First-principles data

RuB2 in Pmmn by DFT (PBEsol) (remark: without LO-TO splitting) -> ω_max(Γ) 836 cm^-1
chalcopyrite CdGeP2 in I-42d, -1% biaxial strain in the (001) plane by r2SCAN meta-GGA (remark: without LO-TO splitting) -> ω_max(Γ) 386 cm^-1
trigonal MgLaNi2P2 in P-3m1 by r2SCAN meta-GGA -> cell volume per atom 16 A^3/atom
trigonal BaIrSiO6 in P312, -2% uniaxial strain along [11-20] by HSE06 hybrid DFT -> magnetic moment 0.3 μB per atom
Ga2SbP in P-4m2 by r2SCAN meta-GGA -> cell volume per atom 24 A^3/atom
cubic AuNi7 in Fm-3m by PBEsol+SOC -> theoretical E_gap 0.0 eV
tetragonal In2PdNi in P4/mmm, +6.75% shear strain between [001] and [100] by DFT (PBEsol) (remark: without LO-TO splitting) -> ω_max(Γ) 214 cm^-1
monoclinic CaP in C2/m, on the lattice of BaP by HSE06 hybrid DFT -> theoretical direct gap Eg,dir 0.748 eV
rhombohedral Mg2Zn5S7 in R3m by vdW-DF-cx -> theoretical E_gap 2.2 eV
tetragonal Ba2SrRuO6 in I4/m by SevenNet-l3i5 (machine-learned potential) (remark: not the ground state) -> elastic stiffness c11 146.6 GPa, elastic stiffness c12 78.60 GPa, elastic stiffness c13 68.86 GPa, elastic stiffness c33 190.7 GPa, elastic stiffness c44 -75.18 GPa
monoclinic ordered Ga0.5Al0.5N in P2/m by r2SCAN meta-GGA -> cell volume per atom 9 A^3/atom
tetragonal Ti2Cd in I4/mmm, on the lattice of Ti2Zn by HISS (remark: without LO-TO splitting) -> ω_max(Γ) 361 cm^-1
tetragonal SrMgAg in P4/nmm by DFT (PBEsol) -> cell volume per atom 28 A^3/atom
tetragonal ScCu2O4 in I4_1/a by HISS -> theoretical E_gap 0.0 eV
tetragonal WRuNi2 in I4/mmm by PBEsol+DMFT -> largest paramagnetic-state d-shell local moment at long times 0.146 μB, maximum instantaneous local moment of a d shell 1.500 μB, QP mass enhancement 1.293
monoclinic KLa2NbO6 in C2/m, +3% biaxial strain in the (010) plane, other dimensions held by r2SCAN+D3(BJ) -> energy relative to the unstrained structure 18.99 meV/atom, ⟨σ∥⟩ (tension positive) 5.862 GPa
hexagonal Sc6RhP2 in P-62m by optB88-vdW -> theoretical E_gap 0.0 eV
tetragonal Sr2PdLiN in P4/mmm by DFT (PBEsol) -> bulk modulus B0 51 GPa
tetragonal Ni2B in I4/mcm, +2.4% uniaxial strain along [001], other dimensions held by r2SCAN meta-GGA -> DOS near EF (about ±0.2 eV) 0.572 states/eV per atom, energy relative to the unstrained structure 5.798 meV/atom, uniaxial stress (+ tensile, − compressive) 8.846 GPa
trigonal LiSrZnF6 in P312, -0.75% biaxial strain in the (0001) plane by HSE06 hybrid DFT -> theoretical E_gap 0.0 eV
FeVO4 in F222 by PBEsol+DMFT -> largest paramagnetic-state d-shell local moment at long times 4.499 μB, maximum instantaneous local moment of a d shell 4.554 μB
monoclinic RbLiZn3O4 in Cm by SevenNet-l3i5+D3(BJ) (machine-learned potential) (remark: without LO-TO splitting) -> ω_max(Γ) 590 cm^-1
cubic ordered Hf0.5Ti0.5Ru in Fm-3m, +2.4% biaxial strain in the (001) plane by SevenNet-0 (machine-learned potential) -> energy relative to the unstrained structure 10.79 meV/atom, ⟨σ∥⟩ (tension positive) 4.633 GPa
Mg2HgZnTe4 in Pmm2, +0.8% biaxial strain in the (100) plane by PBE0 -> theoretical E_gap 2.4 eV